Formula, Space group, System, Theory, Result
MnNi6Zn, P-6m2, -2.4% uniaxial strain along [1-100], OFR2, average DOS within approximately ±0.2 eV of the Fermi level 0.849 states/eV per atom; spin polarisation near the Fermi level -44.36 %; maximum atom-resolved spin moment 3.358 μ_B
Ti2N2S, P-3m1, -, r2SCAN meta-GGA, average DOS within approximately ±0.2 eV of the Fermi level 0.034 states/eV per atom; Hill shear modulus 86.76 GPa; E_VRH 224.4 GPa; single-crystal elastic constant C11 296.8 GPa; single-crystal elastic constant C12 144.4 GPa; single-crystal elastic constant C13 112.6 GPa
NbCrN, P4/nmm, +1.6% biaxial strain in the (100) plane, DFT-LDA, average DOS within approximately ±0.2 eV of the Fermi level 0.376 states/eV per atom
CdNi6Ta, P4/mmm, -, GGA-PBEsol, average DOS within approximately ±0.2 eV of the Fermi level 0.867 states/eV per atom
Pd4Si3Sr2Zn, P-4m2, -, HSE12s, average DOS within approximately ±0.2 eV of the Fermi level 0.421 states/eV per atom
Sc2Mn2Ga2C, C2/m, -1.6% biaxial strain in the (001) plane, GGA-PBEsol, average DOS within approximately ±0.2 eV of the Fermi level 0.607 states/eV per atom; strain energy Es 6.869 meV atom⁻¹; average of the two in-plane principal stresses (tension taken as positive) -4.865 GPa
Ag4Ni5, I4/mmm, -, DFT-LDA, average DOS within approximately ±0.2 eV of the Fermi level 1.221 states/eV per atom; spin polarisation near the Fermi level -53.33 %; maximum atom-resolved spin moment 0.535 μ_B
Sc3O, P63/mcm, -, r2SCAN meta-GGA, average DOS within approximately ±0.2 eV of the Fermi level 0.906 states/eV per atom; Hill shear modulus 55.06 GPa; E_VRH 136.2 GPa; single-crystal elastic constant C11 153.0 GPa; single-crystal elastic constant C12 64.10 GPa; single-crystal elastic constant C13 36.10 GPa
AlB4NP4, R3m, -, GFN1-xTB (tight binding), average DOS within approximately ±0.2 eV of the Fermi level 0.098 states/eV per atom
LiRhSi2, P2_1/m, -, GGA-PBEsol, average DOS within approximately ±0.2 eV of the Fermi level 0.281 states/eV per atom
BaIrF6, R-3m, -1.5% uniaxial strain along [11-20], GGA-PBEsol, "average DOS within approximately ±0.2 eV of the Fermi level 0.931 states/eV per atom; spin polarisation near the Fermi level -97.89 %; maximum atom-resolved spin moment 0.687 μ_B; strain energy Es 0.933 meV atom⁻¹; uniaxial stress (+ tensile, − compressive) -0.838 GPa"
MoSi2Ti3, Fmm2, -, GGA-PBEsol, average DOS within approximately ±0.2 eV of the Fermi level 0.762 states/eV per atom
HfAg3, P4/nmm, -, LAK, average DOS within approximately ±0.2 eV of the Fermi level 0.387 states/eV per atom
Ni5Rh3, Cmmm, -, GGA-PBEsol, average DOS within approximately ±0.2 eV of the Fermi level 1.897 states/eV per atom; spin polarisation near the Fermi level -9.64 %; maximum atom-resolved spin moment 0.357 μ_B
B11 AuTi, P4/nmm, -1% biaxial strain in the (001) plane, GGA-PBEsol, average DOS within approximately ±0.2 eV of the Fermi level 0.498 states/eV per atom; ⟨vF⟩ 4.119 10⁵ m/s; strain energy Es 1.883 meV atom⁻¹; average of the two in-plane principal stresses (tension taken as positive) -1.782 GPa
AgAsCu2Se4, P-42m, -, DFT-LDA, average DOS within approximately ±0.2 eV of the Fermi level 0.610 states/eV per atom
AuScTe2, R-3m, -, DFT-LDA, average DOS within approximately ±0.2 eV of the Fermi level 0.200 states/eV per atom; ⟨vF⟩ 3.904 10⁵ m/s
beta-dichromium nitride, P-31m, "-2.4% uniaxial strain along [0001], other dimensions held", DFT-LDA, average DOS within approximately ±0.2 eV of the Fermi level 0.988 states/eV per atom
antifluorite Be2Si, -, -, LAK, average DOS within approximately ±0.2 eV of the Fermi level 0.113 states/eV per atom
Co2PdPt, P3m1, -, r2SCAN meta-GGA, average DOS within approximately ±0.2 eV of the Fermi level 0.772 states/eV per atom; ⟨vF⟩ 4.084 10⁵ m/s; spin polarisation near the Fermi level -57.26 %; maximum atom-resolved spin moment 2.105 μ_B; local orbital moment on the most magnetic species 0.092 μ_B
Se6TaTi2, C2/m, -1.2% biaxial strain in the (001) plane, HSE06+D3(BJ), average DOS within approximately ±0.2 eV of the Fermi level 0.284 states/eV per atom; strain energy Es 1.797 meV atom⁻¹; average of the two in-plane principal stresses (tension taken as positive) -1.157 GPa
Ti2Mn2Rh2AlGe, P-4m2, -, GGA-PBEsol, average DOS within approximately ±0.2 eV of the Fermi level 0.856 states/eV per atom; spin polarisation near the Fermi level -61.20 %; maximum atom-resolved spin moment 0.435 μ_B
Al3Hg2Rh, R-3m, at 10 GPa, r2SCAN meta-GGA, average DOS within approximately ±0.2 eV of the Fermi level 0.249 states/eV per atom; Hill shear modulus 49.12 GPa; E_VRH 132.7 GPa; single-crystal elastic constant C11 188.8 GPa; single-crystal elastic constant C12 110.5 GPa; single-crystal elastic constant C13 110.5 GPa
CrNa3O4, I-42m, -, DFT-LDA, average DOS within approximately ±0.2 eV of the Fermi level 0.558 states/eV per atom; spin polarisation near the Fermi level 100 %; maximum atom-resolved spin moment 0.868 μ_B